Compound & Space group & Case & Method & Remark & Result \\
\hline
cubic Y2O3 & Ia-3 & Co on Y's site, charge +2, spin 3, on the Y site with 6 O at a mean 2.28 Å, about C1 symmetry, nucleus: Co with 4 O at 1.83 to 1.85 Å, part of the defect and with the most spin & PBEsol on HSE06 geometries & not checked against measurements; a lower, rearranged state exists; the sign means little, as η is near 1 & cobalt-59 electric quadrupole coupling constant eQV_zz/h 25.2 MHz \\
oxygen vacancy with incorporated fluorine near the interface between amorphous La₂O₃ and the amorphous SiO₂ beneath it & - & 1.8 Å into the amorphous La2O3 from interface 1 & DFT-HSE06 & one site in one model; a metastable level; includes a wider rearrangement of the stack; involves a charge at which the stack's own anions bond to each other; an unsure charge correction; this method missed its lab check & trap energy ET − EV for the +3/+2 transition, with respect to the a-La₂O₃ valence band 1.99 eV \\
bare NiAl(110) & - & ordered monolayer of the phosphonic acid C12H27O3P (R-PO(OH)2 → RPO3H* + ½ H2, R = dodecyl), 3.46 molecules per nm², 2 per cell & optB88-vdW on rev-vdW-DF2 geometries & not checked against measurements & reaction energy per molecule relative to the uncoated surface and gas-phase molecules (negative = favorable) -3.74 eV \\
clean Cu(111) surface & - & Zr atom (bonded to 4 N, and to Cu of the surface) of intact adsorbed Zr(NEtMe)4, coverage 0.67 per nm² & RPBE ΔSCF on r2SCAN+rVV10 geometries & its lab check passed, but had no case like this; its calibration, in a metal, may not carry over; less sure for a transition metal in a compound & Zr 3d5/2 core-level binding energy relative to EF (calibrated against one experimental peak) 180.38 eV \\
clean β-Si₃N₄ (0001) surface after reconstruction & - & one impact of a neutral 35 eV Ar atom, incident along the normal, aimed at a point 0.1 Å from the middle of the widest gap between the top atoms, on a line that passes 0.24 Å from N 1.7 Å below the top and 1.54 Å from Si 1.9 Å below the top, slab at 0 K, at the moment of the greatest force on the projectile & PBEsol on r2SCAN geometries & not checked against measurements; one trajectory, not a mean & E_pot relative to the resting slab plus the isolated projectile 11.80 eV \\
HfO2/SiO2 on Si0.5Ge0.5(001) strained to Si & - & added F atom (bonded to 1 Si at 1.60 Å; 0.4 Å into the amorphous SiO2 from the Si0.5Ge0.5/SiO2 interface at the channel's upper face) at a Si dangling bond (backed by one Ge, one O and one Si) with added F (charge 0; 0.2 Å into the Si0.5Ge0.5 from the Si0.5Ge0.5/SiO2 interface at the channel's upper face) in a stack & DFT-HSE06 & one small model of the interface; the alloy is an ordered stand-in & net charge on F from ground-state IAO population analysis -0.54 e \\
amorphous-phase In₂O₃ & - & O atom (bonded to 3 In; 3.98 Å from the defect) at an O vacancy holding one H (charge -1; as H on metal; the missing O was bonded to 4 In; nearest metals In at 1.9 Å, In at 2.2 Å, In at 2.4 Å, In at 2.4 Å and In at 3.4 Å) & LAK on r2SCAN geometries & such values missed their lab check; a learned potential made the glass; it may ionize in a larger cell; metals trap two of the electrons, and in HSE06 such forms are almost never as stable as charge +1; includes a lasting rearrangement of the glass & oxygen-17 quadrupolar coupling C_Q 4.48 MHz \\
wurtzite gallium nitride & P6₃mc, No. 186 & nitrogen-site fluorine adjacent to gallium-site zinc, charge 0, spin 1/2, about C1 symmetry, nucleus: Ga with 4 N at 1.94 to 1.95 Å, 3.15 Å from the atom with the most spin & DFT-HSE06 & this charge is never the stable one; the isotropic part lacks core polarization & ⁶⁹Ga isotropic hyperfine coupling 70.5 MHz; anisotropic part (A∥ − a_iso)/2 of the ⁶⁹Ga hyperfine interaction 3.05 MHz \\
gaseous MgCp(SiH3) & - & name: (cyclopentadienyl)(silyl)magnesium & binary-encounter-Bethe (BEB) theory on Hartree-Fock orbitals with an ωB97M-V threshold & not checked against measurements & Maxwell-averaged electron ionisation rate coefficient ⟨σv⟩ at Te = 2 eV 9.2e-16 m³/s; Maxwell-averaged electron ionisation rate coefficient ⟨σv⟩ at Te = 3 eV 6e-15 m³/s; Maxwell-averaged electron ionisation rate coefficient ⟨σv⟩ at Te = 5 eV 3.3e-14 m³/s; Maxwell-averaged electron ionisation rate coefficient ⟨σv⟩ at Te = 10 eV 1.5e-13 m³/s \\
Al7BN8 & Cm & K on B's site, an ordered alloy, with the pure elements as reservoirs & DFT-HSE06 & not checked against measurements & formation energy (charge +4, Fermi level at VBM) 3.99 eV; formation energy (charge +3, Fermi level at VBM) 4.21 eV; formation energy (charge +1, Fermi level at VBM) 5.09 eV; formation energy (charge 0, Fermi level at VBM) 5.84 eV; formation energy (charge -1, Fermi level at VBM) 6.96 eV \\
thermal ALD of Ni on Ni(111) from Ni(CH2CHCH2)Cp, then N2O & - & doses: 10 Pa for 2 s then 100 Pa for 10 s, with 5 s purges & a mean-field microkinetic model on optB88-vdW//rev-vdW-DF2 (worse than guessing on published processes) & this model missed its lab check; the model has no sink for the precursor's carbon, so any that stays limits growth & onset temperature of the ALD window in a scan from 50 to 400 °C 300 °C \\
B_i at the Al₃Sc(111)/TiN(111) CSL interface (N-terminated TiN) & - & one solute atom per 0.87 nm², matched at 1:4 surface cells, rotated by 0°, TiN strained by -3.4% and -3.4% & RPBE & not checked against measurements; an idealized interface, with no sites tried inside the TiN & minimum segregation energy over all sites, referenced to an interstitial site in bulk Al₃Sc (negative = attractive) -0.04 eV \\
cubic gallium arsenide & - & gallium-site boron adjacent to a gallium vacancy, charge -1, spin 1, about Cs symmetry, nucleus: As with 4 Ga at 2.45 to 2.48 Å, 6.87 Å from the atom with the most spin, mean of 2 alike & DFT-HSE06 & - & ⁷⁵As NQCC 14.1 MHz; EFG asymmetry parameter η 0.65; integrated spin magnetization in the atom's Voronoi volume 0.042 electrons; Ns↑ − Ns↓ in the atom's PAW sphere 0.001 electrons; p contribution to the site's PAW-sphere spin magnetisation 0.025 electrons \\
amorphous In-Zn-O with In:Zn = 5:1 & - & O atom (bonded to 2 In and 2 Zn; 2.52 Å from the defect) at an O vacancy with one H 3.4 Å away (charge -1; as H on metal; the missing O was bonded to 3 In and 1 Zn; the metals nearest to the vacant site are In at 1.7 Å, In at 2.0 Å, In at 2.4 Å, In at 2.5 Å and Zn at 3.7 Å) & DFT-r2SCAN & such values missed their lab check; a learned potential made the glass; the structure isn't a minimum in HSE06; it may ionize in a larger cell; metals trap two of the electrons, and in HSE06 such forms are almost never as stable as charge +1 & oxygen-17 quadrupolar coupling C_Q -4.04 MHz; EFG asymmetry parameter η 0.63 \\
Mo₃Si (trimolybdenum silicide) & Pm3̄n, No. 223 & silicon-site lithium, rich limits set by the pure elements or spontaneous vacancies, ignoring other compounds & optB86b-vdW on r2SCAN geometries & not checked against measurements & Li impurity formation energy in the Mo-rich limit, referenced to bulk Li 0.75 eV; Li impurity formation energy in the Si-rich limit, referenced to bulk Li 1.97 eV \\
SiO₂ (amorphous, surface OH: 4.1 nm⁻²) & - & band of the wag of CH2 bonded to C and Si (one mode per cell) at the reacting site after the step O-H* + O-Si(nPr)Cl2* → (O)2Si(nPr)Cl* + HCl (earlier: Si(nPr)Cl3 binds at O-H and loses Cl as HCl), 1.5 nm² cell & r2SCAN+rVV10 & one small patch, and a learned potential made the glass; the product may have lower forms & relative weight of the specified vibration in the band 72 % \\
single Ni atom adsorbed on the Ta(110) surface at a biaxial tensile strain of 3% & - & - & RPBE & the same calculation in r2SCAN+rVV10 missed its lab check on metal adatoms & E_ads (vs. isolated atom, negative = bound) -4.524 eV \\
amorphous Ga-Zn-O with Ga:Zn = 1:1 & - & Zn atom (bonded to 5 O at 1.92 to 2.36 Å), defect-free, quenched sample 4 & HSE06 on r2SCAN geometries & such values missed their lab check; a learned potential made the glass & ⁶⁷Zn NQCC (C_Q) 17.0 MHz \\
sulfur-doped germanium (Fd-3m) with a substitutional dopant concentration of 6.8×10²⁰ cm⁻³ (1.56 at.%) & - & periodic array of neutral dopants, at the undoped r2SCAN lattice, site symmetry -43m & DFT-r2SCAN & not checked against measurements & mean S nearest-neighbour bond length 2.536 Å; S displacement from the substitutional site 0.00 Å; ⟨dNN⟩ of the replaced atom in the pure host 2.458 Å \\
bare amorphous InGaZnO4 & - & etch step *InCl + HCl(g) → *InCl-Cl + H (on 1 O) (HCl splitting its H-Cl bond; once the site has reacted with 1 HCl), at a site with one In that starts bonded to O at 1.96, O at 2.01, O at 2.13 and O at 2.22 Å, 1.16 nm² cell & r2SCAN+rVV10 & one patch of a glass that a learned potential made; the reference surface relaxed to a lower form; the site starts with other ligands than the equation's & bond length d_In–Cl in the product for the bond formed in the reaction 2.38 Å \\
amorphous MoN with one Mo atom replaced by B & - & mean over sites & DFT-r2SCAN & not checked against measurements; a learned potential made the glass; only 1 site gave a value; sites were chosen for an easy hop of the host's atom & vacancy binding energy, Eb, with a neighbouring Mo vacancy (positive if attractive) 0.99 eV \\
SiH(SiH₃)F-H dissolved in H2O & - & before any attack on the bond shown by the dash & B3LYP-D4/C-PCM & - & Si–H_LG distance (LG: leaving group) 1.483 Å \\
near-interface Si dangling bond (N3 backbonds) + SH, Si₃N₄ on polar GaN & - & 1.0 Å into the amorphous Si3N4 from interface 2, the N face, (000-1), of GaN against Si3N4 & TASK & one site in one model; one charge is only metastable; the glass itself may hold the carrier; a lower structure may be missing; the passivant also bonds to other atoms; the passivant doesn't stay bonded at the defect; the defect moves or rebonds away from this site; the same calculation in HSE06 missed its lab check & Et − Ev (+4/+2), GaN 0.38 eV; Et − Ev (+3/+2), GaN 0.02 eV \\
intact Si-O bond near the interface of nitrogen-treated SiO₂ on Si(001) & - & 0.9 Å into the amorphous SiO2 from interface 1, total charge 0, reaction: among the atoms of Si-O + HF, a step that breaks F-H and forms Si-F and O-H & DFT-r2SCAN & one path at one site in one model; not checked against measurements & ΔE_rxn 1.02 eV \\